DFT results

crystal, symmetry, case, method, remark, result
hexagonal AlN (aluminum nitride), "P63mc, No. 186", "Sn substituting for Al at a mixed (a+c) threading dislocation, Burgers vector 1/3⟨11-23⟩, line along [0001], glide plane (1-100), lowest core structure found, one defect per 10.0 Å of line", dielectric-dependent r²SCAN hybrid on r²SCAN geometries, the same calculation in r2SCAN missed its lab check in Si; may not be converged with the cell's size, "defect–dislocation binding energy at midgap EF, q = -1 at the core and q = +1 in the bulk, positive for attraction 1.51 eV"
InP, F-43m, "interstitial Cu at the perfect screw dislocation, Burgers vector 1/2⟨110⟩, line along ⟨110⟩, core structure: glide set, reconstructed with a double period, one defect per 16.7 Å of line", r2SCAN meta-GGA, "this method missed its lab check in Si; the core shifts or is rebuilt, so it depends on the defects' spacing", "defect–dislocation interaction energy at defect charge q = +1, with attraction counted as positive 0.86 eV"
cubic Ta (tantalum), "Im-3m, No. 229", "Ta-site Sc impurity at the mixed dislocation (b = 1/2⟨111⟩, character angle 71°), Burgers vector 1/2⟨111⟩, line along ⟨111⟩, glide plane (110), one defect per 8.5 Å of line", DFT (PBEsol), the same calculation in r2SCAN missed its lab check, "Eb to the dislocation, positive if attractive 0.59 eV"
cubic C (carbon), "Fd-3m, No. 227", "germanium replacing carbon at the Shockley partial of 30° character, Burgers vector 1/6⟨112⟩, line along ⟨110⟩, glide plane (111), core structure: glide set, with its core atoms paired along the line, one defect per 10.1 Å of line", dielectric-dependent r²SCAN hybrid on r²SCAN geometries, the same calculation in r2SCAN missed its lab check in Si, "defect–dislocation interaction energy at defect charge q = 0, with attraction counted as positive 2.14 eV"
W, Im-3m, "interstitial Cl at the ⟨100⟩ edge dislocation, Burgers vector ⟨100⟩, line along ⟨011⟩, glide plane (011), one defect per 8.9 Å of line", RPBE on PBEsol geometries, the same calculation in r2SCAN missed its lab check, "Eb to the dislocation, positive if attractive 7.53 eV"
cubic GaSb (gallium antimonide), "F-43m, No. 216", "Te substituting for Sb at the Ga core of a 90° Shockley partial, Burgers vector 1/6⟨112⟩, line along ⟨110⟩, glide plane (111), core structure: glide set, with the double-period reconstruction, one defect per 17.3 Å of line", dielectric-dependent r²SCAN hybrid on r²SCAN geometries, "the same calculation in r2SCAN missed its lab check in Si; includes the potential of a charged line, which depends on the cell; an electronic state is unsure", "defect–dislocation interaction energy at defect charge q = +1, with attraction counted as positive 0.47 eV"
cubic GaAs (gallium arsenide), "F-43m, No. 216", "C on the Ga sublattice at the As-terminated core of the Frank partial dislocation of vacancy character, Burgers vector 1/3⟨111⟩, line along ⟨110⟩, fault plane (111), lowest core structure found, one defect per 16.0 Å of line", HSE06 on r²SCAN geometries, "the same calculation in r2SCAN missed its lab check in Si; the clean core has a lower form, which was corrected for", binding energy to the dislocation (positive = attractive) at a Fermi level 0.26 eV above the VBM 1.04 eV; binding energy to the dislocation (positive = attractive) at a Fermi level 1.22 eV above the VBM 1.84 eV
cubic Si (silicon), "Fd-3m, No. 227", "interstitial V at the perfect screw dislocation, Burgers vector 1/2⟨110⟩, line along ⟨110⟩, core structure: glide set, reconstructed with a double period, one defect per 15.4 Å of line", HSE06 on r²SCAN geometries, "the same calculation in r2SCAN missed its lab check; the clean core has a lower form, which was corrected for", binding energy to the dislocation (positive = attractive) at a Fermi level 0.22 eV above the VBM 0.27 eV; binding energy to the dislocation (positive = attractive) at a Fermi level 0.95 eV above the VBM 0.76 eV
hexagonal SiC (silicon carbide), "P63mc, No. 186", "V on the Si sublattice at the C-terminated core of the Frank partial dislocation of vacancy character, 4H polytype, Burgers vector 1/4[0001], line along ⟨11-20⟩, fault plane (0001), lowest core structure found, one defect per 12.3 Å of line", r2SCAN meta-GGA, this method missed its lab check in Si, binding energy to the dislocation (positive = attractive) at a Fermi level 0.57 eV above the VBM 1.52 eV; binding energy to the dislocation (positive = attractive) at a Fermi level 1.74 eV above the VBM 2.10 eV
CdTe, F-43m, "interstitial Cu at the Te core of the Frank partial of interstitial type, Burgers vector 1/3⟨111⟩, line along ⟨110⟩, fault plane (111), lowest core structure found, one defect per 18.5 Å of line", HSE06 on r²SCAN geometries, "the same calculation in r2SCAN missed its lab check in Si; the clean core has a lower form, which was corrected for; the core shifts or is rebuilt, so it depends on the defects' spacing; includes the potential of a charged line, which depends on the cell", binding energy to the dislocation (positive = attractive) at a Fermi level 0.33 eV above the VBM 1.08 eV; binding energy to the dislocation (positive = attractive) at a Fermi level 1.44 eV above the VBM 1.92 eV
hexagonal Ti (titanium), "P63/mmc, No. 194", "substitutional Mo on the Ti site at a prismatic ⟨a⟩ edge dislocation, Burgers vector 1/3⟨11-20⟩, line along [0001], glide plane (1-100), one defect per 9.2 Å of line", RPBE on PBEsol geometries, the same calculation in r2SCAN missed its lab check in other metals, "Eb to the dislocation, positive if attractive 0.77 eV"
cubic ZnS (zinc sulfide), "F-43m, No. 216", "interstitial Ag at the perfect screw dislocation, Burgers vector 1/2⟨110⟩, line along ⟨110⟩, core structure: shuffle set, in the middle of a six-membered ring, one defect per 15.2 Å of line", r2SCAN meta-GGA, "this method missed its lab check in Si; the core shifts or is rebuilt, so it depends on the defects' spacing", binding energy to the dislocation (positive = attractive) at a Fermi level 0.12 eV above the VBM 1.34 eV; binding energy to the dislocation (positive = attractive) at a Fermi level 2.52 eV above the VBM 2.18 eV
cubic Nb (niobium), "Im-3m, No. 229", "substitutional Y on the Nb site at the 1/2⟨111⟩ edge dislocation, Burgers vector 1/2⟨111⟩, line along ⟨112⟩, glide plane (110), one defect per 8.0 Å of line", DFT (PBEsol), the same calculation in r2SCAN missed its lab check in other metals, "Eb to the dislocation, positive if attractive 1.12 eV"
cubic ZnSe (zinc selenide), "F-43m, No. 216", "Cu substituting for Zn at the Se core of a 30° Shockley partial, Burgers vector 1/6⟨112⟩, line along ⟨110⟩, glide plane (111), lowest core structure found, one defect per 16.0 Å of line", HSE06 on r²SCAN geometries, "the same calculation in r2SCAN missed its lab check in Si; only the best place tried, as it's hardly bound or is repelled; the core shifts or is rebuilt, so it depends on the defects' spacing; includes the potential of a charged line, which depends on the cell", "defect–dislocation binding energy at midgap EF, q = +1 at the core and q = -1 in the bulk, positive for attraction 0.12 eV"
hexagonal ZnO (zinc oxide), "P63mc, No. 186", "Zn-site Al at a c-type TSD, Burgers vector [0001], line along [0001], lowest core structure found, one defect per 10.4 Å of line", dielectric-dependent r²SCAN hybrid on r²SCAN geometries, the same calculation in r2SCAN missed its lab check in Si, "defect–dislocation interaction energy at defect charge q = +1, with attraction counted as positive 0.30 eV"
cubic Fe (iron), "Im-3m, No. 229", "substitutional Ta on the Fe site at the 1/2⟨111⟩ edge dislocation, Burgers vector 1/2⟨111⟩, line along ⟨112⟩, glide plane (110), one defect per 7.0 Å of line", r²SCAN on RPBE geometries, this method missed its lab check; relaxed with another moment than this method's; functionals differ widely in iron, "Eb to the dislocation, positive if attractive 0.42 eV"
cubic AlAs (aluminum arsenide), "F-43m, No. 216", "Zn interstitial at the As-core 30° Shockley partial dislocation, Burgers vector 1/6⟨112⟩, line along ⟨110⟩, glide plane (111), core structure: glide set, with its core atoms paired along the line, one defect per 16.1 Å of line", r2SCAN meta-GGA, this method missed its lab check in Si, "defect–dislocation binding energy at midgap EF, q = 0 at the core and q = +2 in the bulk, positive for attraction 2.45 eV; defect–dislocation interaction energy at defect charge q = 0, with attraction counted as positive 2.76 eV"
hexagonal GaN (gallium nitride), "P63mc, No. 186", "Zn_Ga at the perfect basal screw dislocation, Burgers vector 1/3⟨11-20⟩, line along ⟨11-20⟩, core structure: shuffle set, in the middle of a six-membered ring, one defect per 12.7 Å of line", HSE06 on r²SCAN geometries, the same calculation in r2SCAN missed its lab check in Si, "defect–dislocation interaction energy at defect charge q = -1, with attraction counted as positive 0.52 eV; defect–dislocation interaction energy at defect charge q = 0, with attraction counted as positive 1.01 eV"
cubic GaP (gallium phosphide), "F-43m, No. 216", "Mg substituting for Ga at the P core of a 30° Shockley partial, Burgers vector 1/6⟨112⟩, line along ⟨110⟩, glide plane (111), core structure: glide set, with its core atoms paired along the line, one defect per 15.4 Å of line", HSE06 on r²SCAN geometries, "the same calculation in r2SCAN missed its lab check in Si; includes the potential of a charged line, which depends on the cell", "defect–dislocation interaction energy at defect charge q = -1, with attraction counted as positive 0.69 eV"
AlSb, F-43m, "interstitial Zn at the Al core of the 30° Shockley partial, Burgers vector 1/6⟨112⟩, line along ⟨110⟩, glide plane (111), core structure: glide set, with its core atoms paired along the line, one defect per 17.5 Å of line", r2SCAN meta-GGA, this method missed its lab check in Si, "defect–dislocation interaction energy at defect charge q = 0, with attraction counted as positive 0.43 eV; defect–dislocation interaction energy at defect charge q = +2, with attraction counted as positive 1.24 eV; defect–dislocation interaction energy at defect charge q = +1, with attraction counted as positive 0.66 eV"
BAs, F-43m, "Ge on B's site at the As core of the 30° Shockley partial, Burgers vector 1/6⟨112⟩, line along ⟨110⟩, glide plane (111), core structure: glide set, with its core atoms paired along the line, one defect per 13.5 Å of line", HSE06 on r²SCAN geometries, "the same calculation in r2SCAN missed its lab check in Si; includes the potential of a charged line, which depends on the cell", binding energy to the dislocation (positive = attractive) at a Fermi level 0.12 eV above the VBM 0.49 eV; binding energy to the dislocation (positive = attractive) at a Fermi level 1.16 eV above the VBM 1.17 eV